DFT results

Compound, Space group, Case, Functional, Remark, Result
aqueous cleavage of the Si-O bond of Si(CH3)3-OSiH3 (a cluster model of a low-k organosilicate) by water (helped by F⁻), -, "1 M etchant, +3 explicit H2O, direct reaction, no adduct formed", ωB97M-V/SMD//B3LYP-D4, this method missed its lab check, "electronic energy of the reactant complex relative to the separated reactants -30.0 kJ/mol; electronic energy of the transition state relative to the separated reactants (Si-O forms, Si-O breaks and H transfer) 53.5 kJ/mol; electronic energy of the product complex relative to the separated reactants -24.1 kJ/mol"
3C-SiC, F-43m, "vacancy of Si next to interstitial H, 3C polytype, charge -1, spin 1, about C3v symmetry, nucleus: Si with 4 C at 1.83 to 1.91 Å, 1.83 Å from the atom with the most spin, mean of 3 alike", r²SCAN on HSE06 geometries, the isotropic part lacks core polarization, isotropic ²⁹Si hyperfine coupling a 12.5 MHz; axial ²⁹Si hyperfine coupling b (A∥ = a + 2b) 0.08 MHz
cation-codoped polar orthorhombic ZrO2 containing Ba (3.12% of cation sites) and Ta (6.25% of cation sites), -, "at zero stress, single quasirandom Zr29Ta2BaO64 supercell without domain walls, tensor axes: 1 long axis, 3 along P (P = 0 in fluorite)", r2SCAN, not checked against measurements, elastic constant C44 81 GPa; elastic constant C55 77 GPa; elastic constant C66 112 GPa
bare W(110), -, "reaction Hf(NEtMe)4 → C12H31HfN4* + H* (by C-H scission; Hf(NEtMe)4 = tetrakis(ethylmethylamido)hafnium) at a full inhibitor layer of acetic acid (bound by AcOH → C2H3O2* + ½ H2; 7.4 per nm²), less one molecule per cell,, 1.48 nm² cell", rev-vdW-DF2//r²SCAN+rVV10, not checked against measurements, reaction energy (from the separated reactants to the adsorbed products) 1.22 eV
tantalum cluster (n = 2) on a bare GaAs(110) substrate, -, "lowest-energy configuration found, surface reaction allowed", r²SCAN+rVV10, "this method missed its lab check; may include a change of the surface itself; it reacts with the surface, and a lower structure may well be missing", binding energy per atom against isolated adatoms (positive if bound) 0.92 eV; energy per atom relative to the bulk metal 2.07 eV; binding energy per atom against free atoms (positive if bound) 6.24 eV
low-density amorphous InGaZnO4 (5.24 g/cm³), -, "In atom (bonded to 5 O; 2.68 Å from the defect) at an O vacancy holding one H (charge -1; as H on metal; the missing O was bonded to 1 In, 1 Ga and 1 Zn; nearest metals Zn at 1.5 Å, Ga at 1.9 Å, In at 2.2 Å, Zn at 2.7 Å and In at 3.1 Å)", r2SCAN, "such values missed their lab check, which had only other elements; a learned potential made the glass; metals trap two of the electrons, and in HSE06 such forms are almost never as stable as charge +1; the sign means little, as η is near 1", quadrupole coupling C_Q of ¹¹⁵In 183 MHz; field-gradient asymmetry η 0.92
Ir(111) surface with a 1/4 ML (2×2) oxygen overlayer in fcc hollow sites, -, "W atom (in Cl5W; bonded to 5 Cl, and to O of the surface) of reacted WCl6 (split into Cl5W (on Ir and O) and Cl (on Ir)), coverage 0.98 × 10¹⁴ cm⁻²", PBEsol ΔSCF on r²SCAN+rVV10 geometries, not checked against measurements; other products may be lower; less sure for a transition metal in a compound, "core-level W 4f7/2 binding-energy shift (relative to W bonded to 6 Cl in gaseous WCl6, after adding the adsorbate-free surface's work function) -3.80 eV"
one arsenic atom replacing a host atom 4.0 Å beneath the (111) face of ferromagnetic nickel, -, -, BEEF-vdW on rescaled rev-vdW-DF2 geometries, the same calculation in rev-vdW-DF2 missed its lab check on pure metals, "substitution energy (As taken from gaseous AsH3 minus 3/2 H2, Ni returned to ferromagnetic solid Ni) -1.12 eV"
CuCl2 (001) surface, -, "reaction Cu* + 2 Cl* + 2 N2H4(g) → Cu vacancy + CuCl2(N2H4)2(g) at a top Cu atom (originally bonded to 4 Cl), simulation cell with a 1.67 nm² cross-section parallel to the surface", RPBE//r²SCAN+rVV10, not checked against measurements; a lower magnetic state may exist; its electronic state is in doubt, overall reaction energy per atom removed -0.36 eV
the gas-phase dissociation Rh(acac)⁻ → Rh + acac⁻, -, acac: acetylacetonato, ωB97M-V//ωB97X-D3(BJ), not checked against measurements; a ground state's spin is unsure; spin-contaminated; an atom's spin-orbit lowering may be too small, dissociation energy at 0 K 1.28 eV
a-SiO2 functionalized with OH at 4.1 groups/nm², -, "surface O atom (bonded to Si, and to Si of the adsorbate; 0.4 Å below the adsorbate-free surface's top heavy atom) beside the adsorbed product of the step O-H* + SiMe2(NMe2)2 → O-SiMe(NMe2)2* + CH4, coverage 0.69 × 10¹⁴ cm⁻²", HSE06 ΔSCF on r²SCAN+rVV10 geometries, "its lab check passed, but had no case like this; one small patch, and a learned potential made the glass; the surface is metastable, as it has a lower form; the product may have lower forms", "core-level O 1s binding energy (from the vacuum level of the adsorbate-free surface, calibrated to one measured line) 537.70 eV; core-level O 1s binding-energy shift (relative to the substrate's own line) -0.47 eV"
reaction O2* → 2 O* on Al-terminated Al3Ta(110), -, -, harmonic transition-state theory on rev-vdW-DF2, "this method missed its lab check on barriers; it probably has a faster way to split; no saddle, as the path falls straight to the products; a reactant or product has no intact minimum", "log10 of the backward rate constant in s⁻¹ (300 °C, per site at unit coverages) -31.0"
bare (0001) face of cobalt, -, "reaction Ru(C6H6)(chd) → Ru(chd)* + C6H6* (Ru(C6H6)(chd) = (benzene)(1,3-cyclohexadiene)ruthenium), cell footprint 0.84 nm²", r²SCAN+rVV10, this method missed its lab check on barriers; a higher saddle may lie on the way; crowded by its periodic images; the saddle may be that of another motion, transition-state energy (relative to the separated reactants) -1.55 eV
the gas-phase dissociation BH(OH2) → BH + H2O, -, -, r²SCAN-D4//ωB97X-D3(BJ), not checked against measurements; a structure keeps a stray imaginary mode; the neutral has a lower form, bond dissociation energy at 0 K 0.53 eV
vapor-phase elimination of atomic H from As(O)H2 to give As(O)H, -, -, ωB97M-V//ωB97X-D3(BJ), not checked against measurements, bond dissociation energy at 0 K 1.64 eV
rearranged configuration of a-Ta2O5 with surface OH after HF adsorption at 3.1 molecules/nm², -, "reaction HF(g) → HF(surface, split or whole), simulation cell with a 1.27 nm² cross-section parallel to the surface", RPBE//r²SCAN+rVV10, not checked against measurements; one patch of a glass that a learned potential made, mean reaction energy (from zero up to this coverage) -1.03 eV; mean reaction energy (from 1.6 per nm² up to this coverage) -1.03 eV